First-principles data

Q: What does r²SCAN give for Ag₂Au₄Ga (C2/m)?
A: The volume per atom is 17.9 Å³ per atom.

Task: estimate the r2SCAN shifted to the HSE06 gap + SOC result for Ba₂Sr₂Bi₂S (I4/mmm).
Answer: long-wavelength refractive index 3.10, electronic contribution to the dielectric constant 9.62, refractive index at 589 nm 3.46, long-wavelength birefringence 0.249, Δn(589 nm) 0.160 and direct absorption edge (α = 1 μm⁻¹) 0.77 eV

Q: What does HSE06 give for Bi₃O₅ (P1̄)?
A: The computed direct gap E_g^dir is 2.35 eV, the computed band gap with SOC is 2.12 eV and the computed lowest direct bandgap including spin-orbit interaction is 2.29 eV.

Task: estimate the r²SCAN result for Sc₈Sn₂Te (C2/m).
Answer: average Bader charge of Sc 0.85 e, average Bader charge of Sn -2.21 e and average Bader charge of Te -1.69 e

Q: What does r²SCAN give for Cs₃GaO₃ (C2/m)?
A: The effective electron mass m*_e (∥ [101̄]) is 0.54 m_0 and the electron effective mass perpendicular to that direction is 0.39 m_0.

Q: What does r²SCAN give for VNi₄Ir (Cmcm)?
A: The J_s is 0.14 T and the DOS spin polarization at E_F is 7 %.

Q: What does r²SCAN give for CrFeAlB2 (Amm2)?
A: The d ln M/d ln V is 2.72 and the inverse volume compressibility is 217 GPa.

Q: What does r²SCAN give for RuCuZnGa (F4̄3m)?
A: The CIE 1976 lightness is 77, the a* is 0.00, the CIE b* is 9 and the CIELAB chroma C* is 9.

Task: estimate the r²SCAN result for TlGaSiF₆ (P3m1).
Answer: energy offset between the first and second valence bands 0.79 eV

Task: estimate the r2SCAN+rVV10 result for C₂₄H₃₀F₈N₂O₆ (P1̄).
Answer: conduction-band density-of-states effective mass 5.3 m_0, N_c at 300 K 3.1e+20 per cm³, E_CB2 − E_CB1 0.03 eV, hole DOS mass m_dh 17 m_0, N_v at 300 K 1.8e+21 per cm³ and energy offset between the first and second valence bands 0.09 eV

Task: estimate the r²SCAN result for HfMn3B2 (P6/mmm).
Answer: J_s 1.00 T and DOS spin polarization at E_F -37 %

Task: estimate the r²SCAN result for BaInGe (P3m1).
Answer: V_zz at the Ba nucleus 2.55 ×10²¹ V/m², electric field gradient asymmetry η at the barium nucleus 0.00, unsigned quadrupole coupling constant (QCC) of Ba 14.5 MHz, highest nuclear quadrupole resonance frequency of barium 7.27 MHz, V_zz at the In nucleus -0.18 ×10²¹ V/m² and electric field gradient asymmetry η at the indium nucleus 0.00

Q: What does r2SCAN+rVV10 give for C₁₃H₁₄ClNO₂S₂ (P2₁)?
A: The V_zz at the N nucleus is -7.41 ×10²¹ V/m², the electric field gradient asymmetry η at the nitrogen nucleus is 0.12, the unsigned quadrupole coupling constant (QCC) of N is 3.66 MHz, the highest nuclear quadrupole resonance frequency of nitrogen is 2.85 MHz, the V_zz at the Cl nucleus is 34.2 ×10²¹ V/m² and the electric field gradient asymmetry η at the chlorine nucleus is 0.12.

Q: What does r2SCAN+rVV10 give for NaPaS₃ (R3̄)?
A: The occupation n_6d per Pa atom is 2.7, the occupation n_5f per Pa atom is 1.6, the band center ε_5f − E_VBM of occupied Pa states is -0.72 eV, the occupation n_3p per S atom is 4.5 and the band center ε_3p − E_VBM of occupied S states is -1.22 eV.

Task: estimate the r2SCAN+rVV10 shifted to the HSE06 gap result for Cs₂VPoSe₂ (C2/m).
Answer: refractive index at 589 nm for light polarized along b 2.16, n(589 nm) at 20° from the a axis 2.54 and n at 589 nm along the indicatrix axis 15° from the crystallographic c axis 2.96

Task: estimate the r2SCAN+rVV10 result for Tl₂Pb₂InBr₇ (Imm2).
Answer: average Bader charge of Tl 0.69 e, average Bader charge of Pb 1.17 e, average Bader charge of In 0.77 e and average Bader charge of Br -0.64 e